Simulation summary

In3AlGa2N5As in Cm, no. 8
functional: WC
N(E) within ~0.4 eV of EF: 0.083 states/eV per atom

Mg3MnSn2Br18 in P-1, no. 2
functional: DFT-HSE06
total magnetic moment per atom: 0.12 μ_B/atom

YCuBC(100) slab in P4/nmm, no. 129, 8.9 Å film
functional: SevenNet-0 (machine-learned potential)
surface formation energy: 1.45 J/m2

MgScMoO4 in Imma, no. 74, Ta on the Mo site, 25% Ta
functional: DFT-r2SCAN
unit-cell parameter a: 5.672 Å
unit-cell parameter b: 6.387 Å
c-axis length: 8.864 Å
average nearest-neighbor distance at the 6-coordinate dopant site: 2.067 Å
volumetric strain based on volume per atom: 0.719 %

ordered PtS0.5Se1.5 in Pm, no. 6, 2D slab, 1 layer
functional: vdW-DF2
remark: doubtful
ionization potential: 6.20 eV

HfZr3CN3 in Pm-3m, no. 221, neutral N monovacancy, 32-atom cell
functional: r2SCAN+rVV10
N(E) within ~0.4 eV of EF: 0.301 states/eV per atom

Zn3Ga2Ge3N8 in P-4
functional: DFT-r2SCAN
unit-cell parameter a: 4.529 Å
c-axis length: 8.864 Å

ordered Cd0.8Hg0.2Te(100) slab in I-4m2, no. 119, 9.2 Å film
functional: DFT-PBEsol
ionization potential: 5.19 eV

Fr5HF4 in I4/m, (110) surface, 13.7 Å film
functional: DFT-r2SCAN
ionization potential: 3.21 eV

ordered K0.5Na0.5CdSb in P-3m1, no. 164
functional: DFT-HSE06
unit-cell parameter a: 4.835 Å
c-axis length: 9.097 Å
density ρ: 4.784 g/cm³
mean NN distance: 3.046 Å
shortest interatomic distance: 2.835 Å

Sr2CdPAs(100) slab in Cmc2_1, no. 36, 8.7 Å film
functional: r2SCAN+D4
surface formation energy: 1.03 J/m2

La2CoAlO6 in R-3, no. 148
functional: DFT-PBEsol
bulk modulus: 198 GPa

ordered In0.6Ga0.4P0.8Sb0.2(11-20) slab in R3m, no. 160, 8.2 Å film
functional: DFT-PBEsol
EA: 4.01 eV

ZrSn2SSe5 in Cm, no. 8
functional: rVV10
N(E) within ~0.4 eV of EF: 0.247 states/eV per atom

BaRhIn2(001) slab in Cmcm, no. 63, 12.0 Å film
functional: DFT-PBEsol
N(E) within ~0.2 eV of EF: 0.603 states/eV per atom

MgCd3AsSe2I in P1, no. 1
functional: DFT-PBEsol
average volume per atom: 29.7 Å³/atom

Y5Sc3C2N2S4 in Cm
functional: PET-OMat-S (machine-learned potential)
average volume per atom: 17.1 Å³/atom

Pt3Cu2Al2 in R3m, no. 160, Ag on the Pt site (next to 3 Al, 3 Cu and 6 Pt), 8.33% Ag
functional: DFT-PBEsol
N(E) within ~0.4 eV of EF: 0.424 states/eV per atom

GaB3P4 in Amm2, no. 38
functional: DFT-PBEsol
Vickers hardness (empirical model): 12.34 GPa
vL (polycrystal): 8.434 km s⁻¹
transverse sound velocity vt of the polycrystalline aggregate: 4.987 km s⁻¹
Debye temperature from elastic constants: 677.9 K

ordered SrZn2In0.5Al1.5 in P-4m2, no. 115, neutral interstitial Al, 30-atom cell
functional: DFT-r2SCAN
N(E) within ~0.4 eV of EF: 0.305 states/eV per atom

V4Ru4Ir5(100) slab in I4/m, no. 87, 14.5 Å film
functional: DFT-HSE06
N(E) within ~0.2 eV of EF: 0.641 states/eV per atom

Ni3Sn(100) slab in I4/mmm, no. 139, 7.5 Å film
functional: r2SCAN+rVV10
N(E) within ~0.2 eV of EF: 1.156 states/eV per atom

CaBi2O6 in P-31m, no. 162
functional: DFT-r2SCAN
heat of formation: -1.50 eV atom⁻¹

Ti2Ni3Si4(11-20) slab in P-3m1, no. 164, 7.6 Å film
functional: DFT-HSE06
remark: doubtful: it includes the strain energy of another functional's geometry
surface formation energy: 1.85 J/m2

TaNb3V2C3 in P3m1, neutral V vacancy (site 1 of 2), 36-atom cell
functional: DFT-PBEsol
N(E) within ~0.4 eV of EF: 0.585 states/eV per atom

Fe4PtNi, (110)-oriented film, about 8 Å thick (on the ordered crystal's own axes), with Co for the outermost Fe
functional: DFT-PBEsol
N(E) within ~0.2 eV of EF: 0.939 states/eV per atom
spin polarisation near the Fermi level: -65.63 %
maximum local spin moment: 2.741 μB

CaPbHf2O6 in Imm2, no. 44, neutral antisite Ca on the Pb sublattice, 40-atom cell
functional: DFT-HSE06
average outward breathing displacement of the defect's nearest neighbours: -0.118 Å
max. displacement of host atoms: 0.170 Å

YRhPt in C2/m, no. 12
functional: HSE12s
N(E) within ~0.4 eV of EF: 0.614 states/eV per atom

ZnVO3 in Pnma, no. 62
functional: DFT-PBEsol
average volume per atom: 9.4 Å³/atom

VPt in P4/mmm
functional: DFT-r2SCAN
N(E) within ~0.4 eV of EF: 0.750 states/eV per atom

MgAl10O16 in R3m, no. 160, H on the O site (site 1 of 8), 1 in 16
functional: DFT (LDA)
net spin magnetization integrated over the cell: 0.983 μB
maximum local spin moment: 0.757 μB

VPt8, (110)-oriented film, about 12 Å thick, with Ni for the outermost Pt
functional: DFT-r2SCAN
remark: doubtful
work function: 4.51 eV